Computed values

AlPdLaN (P4/nmm, #129) | r2SCAN | ⟨V_Bader⟩(La): 21.1 Å³ | ⟨V_Bader⟩(Pd): 24.6 Å³ | ⟨V_Bader⟩(Al): 6.6 Å³ | ⟨V_Bader⟩(N): 17.6 Å³
Y2Co17H3 (R-3m) | r2SCAN | ⟨V_Bader⟩(Y): 13.9 Å³ | ⟨V_Bader⟩(Co): 11.9 Å³ | ⟨V_Bader⟩(H): 4.0 Å³
Bi4RhNi2 (C2/m, #12) | r2SCAN | ⟨V_Bader⟩(Ni): 14.5 Å³ | ⟨V_Bader⟩(Rh): 19.0 Å³ | ⟨V_Bader⟩(Bi): 26.8 Å³
ordered FeGe0.5Si0.5 (P4/mmm, #123) | r2SCAN | ⟨V_Bader⟩(Fe): 10.8 Å³ | ⟨V_Bader⟩(Ge): 11.9 Å³ | ⟨V_Bader⟩(Si): 10.2 Å³
Au6Pd6Ca (Immm, #71) | r2SCAN | ⟨V_Bader⟩(Ca): 13.5 Å³ | ⟨V_Bader⟩(Pd): 15.8 Å³ | ⟨V_Bader⟩(Au): 20.1 Å³
GaZn16Zr2 (R3m, #160) | r2SCAN | ⟨V_Bader⟩(Zr): 16.6 Å³ | ⟨V_Bader⟩(Zn): 14.4 Å³ | ⟨V_Bader⟩(Ga): 17.3 Å³
Sn3GaRh4Sr2 (P-4m2, #115) | r2SCAN | ⟨V_Bader⟩(Sr): 18.6 Å³ | ⟨V_Bader⟩(Rh): 23.5 Å³ | ⟨V_Bader⟩(Ga): 17.3 Å³ | ⟨V_Bader⟩(Sn): 22.0 Å³
SrBiO2F (P21/m) | r2SCAN | ⟨V_Bader⟩(Sr): 17.5 Å³ | ⟨V_Bader⟩(Bi): 25.4 Å³ | ⟨V_Bader⟩(O): 16.4 Å³ | ⟨V_Bader⟩(F): 18.5 Å³